Calculated properties

* N(CH₃)₂ on the Al/Ni-terminated (110) surface of NiAl: RPBE//rev-vdW-DF2 (remark: the same calculation in rev-vdW-DF2 missed its lab check) formation energy (against CH4(g), NH3(g) and H2(g)) 2.61 eV
* xenon–lanthanum neutral-atom pair in isolation, lowest-energy electronic solution found, head-on encounter, energy as E_CM: scalar-relativistic ωB97M-V (remark: not checked against measurements) distance of closest approach (at 1000 eV) 0.753 Å, distance of closest approach (at 3000 eV) 0.538 Å
* CCHCH₂CCCHCHC* → CCH₂CHC* + CCHCHC* on Rh(211): RPBE//rev-vdW-DF2 (remark: not checked against measurements) reaction energy (each species adsorbed separately) -0.09 eV
* CH₂-bridged OSG (SiCOH) with CH₂ at 25% of the bridging sites (modeled as Si₃₂C₁₆O₄₈H₃₂), reaction Si-C + NH3 → Si-NH2 + H-C of one molecule with one Si-C bond, one bond picked for low TS energy, initial length 1.88 Å, attacked Si coordination: 1 O + 3 C, leaving C coordination: 2 H + 2 Si (103°, 112°, 120° to the bond), values at the TS: r2SCAN+rVV10 (remark: the glass is a bond-switching model) imaginary wavenumber with the rest of the glass held still 340 cm-1, distance from the attacked Si to the leaving C 2.71 Å, distance from the attacked Si to the molecule's N 1.85 Å, distance from the molecule's N to the transferred H 1.07 Å, distance from the leaving C to the transferred H 1.86 Å
* β-Si3N4 (P63/m), Y on Si's site, charge -1, no free-carrier scattering, 1e20 defects/cm³, averaged over directions: PBEsol (partly with r2SCAN force constants) + T-matrix and Boltzmann transport (remark: the same calculation in r2SCAN missed its lab check on dopants that give free carriers; the defect's scattering is probably a little low; this method makes the pure crystal's conductivity far too high) lattice thermal conductivity at 200 K 59.5 W/(m K), lattice thermal conductivity at 400 K 40.1 W/(m K), lattice thermal conductivity at 600 K 30.8 W/(m K)
* Au₂Al (Pnma), r²SCAN geometry, b < a < c setting: r2SCAN + spin-orbit coupling ballistic conductance per area (across the (111) plane) 0.536 ×10¹⁵ S/m²
* amorphous phase of In-Ga-Zn-O with 4:2:3 cation stoichiometry, O atom (bonded to 2 In and 2 Zn; 2.93 Å from the defect) at an O vacancy (charge 0; the missing O was bonded to 3 In and 1 Zn; nearest metals Zn at 1.8 Å, In at 2.1 Å, In at 2.6 Å, In at 2.7 Å and Ga at 3.1 Å): r2SCAN (remark: such values missed their lab check; a learned potential made the glass; the sign means little, as η is near 1) quadrupole coupling C_Q of ¹⁷O -1.37 MHz, field-gradient asymmetry η 0.93
* gaseous PFCl2, name: dichlorofluorophosphine: r2SCAN-D4//ωB97X-D3(BJ) (remark: this method's mean absolute error is over its lab check's limit) vertical ionization energy 10.54 eV
* gas-phase reaction SiCl3(NEtMe) → SiHCl3 + MeN=CHMe: CCSD(T)//PBE0-D3(BJ) (remark: not checked against measurements) activation enthalpy at 298 K (one step) 291.4 kJ/mol
* substitutional defect (OH)_S in an unsupported 2H-MoS₂ monolayer: HSE06 most stable charge with Fermi level in mid gap 1 e, highest stable charge 1 e, lowest stable charge 0.00 e
* the gas-phase dissociative ionization e⁻ + CF3CF=CH2 → CH2CFCF2 + F⁺ + 2 e⁻, parent molecule: 2,3,3,3-tetrafluoropropene: PBE0-D3(BJ)//ωB97X-D3(BJ) thermochemical threshold energy at 0 K 22.19 eV
* bare InP(110) following chlorine adsorption, 10.9 × 10¹⁴ cm⁻² Cl added, removal of one surface atom as InCl2(g), surface area of 1.47 nm² per cell: rev-vdW-DF2//r2SCAN+rVV10 (remark: not checked against measurements; a rebuilt layer, which a real surface needn't reach; an upper bound) removal energy (at the easiest site found, with any ligands taken from the surface) 2.82 eV
* CH₄ on Si-terminated TiSi(210) (b < c < a setting): rev-vdW-DF2 (remark: this method missed its lab check on binding energies) harmonic free energy of adsorption at 10 Pa (200 °C) 0.72 eV, harmonic free energy of adsorption at 10 Pa (300 °C) 0.91 eV, harmonic free energy of adsorption at 10 Pa (400 °C) 1.09 eV
* hydrogen-covered Si(001)-(2×1) surface, apart from the reaction site, with one phosphorus atom directly underneath that site, reaction SiHCl3(g) → SiHCl2* + Cl* (dissociative adsorption) at the two atoms of one dimer (bare Si and bare Si), A = 2.36 nm² per surface cell: HSE06-D3(BJ)//r2SCAN+rVV10 (remark: not checked against measurements; its electronic state is in doubt) reaction energy (from the separated reactants to the product) -1.73 eV
* PtAl (P2₁3), isolated 1.72 nm thick (110) slab, atomic layers: 30, termination: Al on both faces, as-cut spacing to next Al/Pt layer: 0.65 Å: PBEsol on rescaled r2SCAN geometries density of states at the Fermi level 0.308 states/(eV atom)
* dried amorphous SiO2, with strained, exposed Si and 1.4 free OH per nm², C atom (bonded to 2 H, C and N; one of 2 alike) of intact adsorbed trimethyl(pyrrolidino)silane, coverage 0.69 per nm²: r2SCAN+rVV10 (remark: one small patch, and a learned potential made the glass; the surface is metastable, as it has a lower form) shortest bond length C-H 1.08 Å, longest bond length C-H 1.09 Å, bond length C-C 1.51 Å, bond length C-N 1.52 Å, height above the adsorbate-free surface's top heavy atom 0.6 Å
* bare W(110), reaction AlEt3 → AlEt2* + Et* (AlEt3 = triethylaluminium), 1.13 nm² cell: r2SCAN+rVV10 (remark: this method missed its lab check on barriers; a lower path may exist; a lower, reacted state exists; the saddle may be that of another motion) activation barrier (from the adsorbed state) 0.02 eV
* cation–anion codoped Pca2₁ ZrO₂ (Ga on 6.25% of cation sites, F on 3.12% of anion sites), 0 GPa, one Zr₃₀Ga₂O₆₂F₂ quasirandom supercell, spatially uniform +P to −P switching, cross-plane oxygen motion through Pbcm: LDA (remark: not checked against measurements) switching barrier 117.6 meV per formula unit, energy of the reversed state relative to the start, with the dopants left in place 0.3 meV per formula unit, spontaneous polarization (half the charge switched along c) 69.7 μC/cm²
* Si-doped monoclinic ZrO₂ (P21/c) with 6.25% of cation sites substituted, ε_xx = ε_yy = +1% referred to the polar phase's (001) plane, this phase's own lowest-energy orientation, one SQS realization, Zr₃₀Si₂O₆₄: r2SCAN+rVV10 mean Bader charge of Si 3.29 e, mean Bader charge of Zr 2.69 e, mean Bader charge of O -1.36 e
* manganese–lanthanum neutral-atom pair in isolation, lowest-lying state found, measured from the free-atom dissociation limit: scalar-relativistic ωB97M-V (remark: not checked against measurements) interaction energy (0.3 Å apart) 8666.1 eV, interaction energy (0.35 Å apart) 5837.5 eV, interaction energy (0.4 Å apart) 4090.1 eV, interaction energy (0.45 Å apart) 2909.3 eV, interaction energy (0.5 Å apart) 2073.0 eV, interaction energy (0.6 Å apart) 1115.0 eV
* ligand-exchange pathway from NbCl₅ + AlI₃ to NbCl₄I + AlClI₂ in the gas phase: CCSD(T)//ωB97X-D3(BJ) (remark: not checked against measurements) reaction enthalpy at 298 K -8.6 kJ/mol
* unimolecular decomposition of H₂NCH₂CH₂NH₂(g) to NH₂CH₂CH₂NH(g) and H(g), parent molecule: ethylenediamine: ωB97M-V//ωB97X-D3(BJ) (remark: not checked against measurements) bond dissociation energy at 0 K 4.18 eV
* germanium (Ge), carbon interstitial (Cᵢ), at the measured lattice, charge +1, C2v symmetry, local vibrational mode: the 2nd highest of 2: r2SCAN isotope shift of the harmonic wavenumber (¹³C in place of ¹²C at the defect's C) -26.4 cm-1
* hydroxylated (1̄11) surface of monoclinic ZrO₂ with 4.5 bridging OH groups per nm², O atom (in C6H18N3O3Zr; bonded to H and O; accepting an H bond from O, donating an H bond to O) of the adsorbed product of the step O-Zr(NMe2)3* + O3 → O-Zr(NMe2)2(NMeCH2-OOOH)* (earlier: Zr(NMe2)4 binds at O-H and loses NMe2 as HNMe2), surface concentration Γ = 0.75 nm⁻²: r2SCAN+rVV10 (remark: the product may have lower forms) bond length O-H 0.99 Å, bond length O-O 1.43 Å, hydrogen-bond length from H to its acceptor (accepted from O) 1.86 Å, hydrogen-bond length from H to its acceptor (donated to O) 1.96 Å, height above the adsorbate-free surface's top heavy atom 1.2 Å